Computed values

Calculations on the (101) surface of Ba₃In₂O₆ (space group I4/mmm) (slab thickness = 4.1 Å) with PBEsol yield an ionization energy of 4.52 eV.
Calculations on the (11-20) surface of wurtzite CdS (space group P63mc) (6.2 Å film) with LAK (remark: doubtful: it includes the strain energy of another functional's geometry) yield a surface energy of 0.52 J/m2.
With PBE, we obtain for the (100) surface of PdNiGeSi (space group Pmn21) (3.4 Å film) a surface energy of 1.15 J/m2.
With r2SCAN, we obtain for a neutral Bi-on-Sb antisite in kyawthuite (BiSbO4) (space group C2/c) (36-atom cell) a mean outward shift of the defect site's first shell of neighbours of 0.103 Å and a largest shift of a host atom of 0.134 Å.
Calculations on Ga₄AlP₅ (space group I4̄m2) with PET-MAD-S 1.6 (machine-learned potential) yield a formation energy of -0.56 eV/atom.
Calculations on the (001) surface of rutile vanadium dioxide (slab thickness = 7.0 Å) with PBEsol+U (remark: doubtful: it includes the strain energy of another functional's geometry) yield a surface energy of 1.48 J/m2.
With PBE, we obtain for neutral antisite Ni on the Si sublattice in CaF2-type nickel disilicide (24-atom supercell) a density of states within about 0.4 eV of the Fermi level of 0.334 states/eV per atom.
Calculations on the neutral Be vacancy in beryllium bromide (space group Ibam) (30-atom supercell) with rev-vdW-DF2 yield a net spin moment of the cell of 2.003 μB and a largest spin moment on one atom of 0.390 μB.